Calculated properties

Hg2InF8 (C2/m) | r2SCAN+rVV10 | hole effective mass m_h* at 20° from [100] 0.61 m₀ | hole effective mass at 20° from the normal to the ab plane 4.3 m₀ | m_h* (∥ b) 7.0 m₀
RbVWO6 (P312) | r2SCAN | conduction-band density-of-states effective mass 4.8 m₀ | N_c at room temperature 2.6e+20 cm⁻³ | energy of the next conduction band above the lowest one 0.41 eV | hole effective mass m_p* 1.7 m₀ | DOS effective mass m*_DOS (holes) 1.6 m₀ | valence band effective density of states N_v at room temperature 5e+19 cm⁻³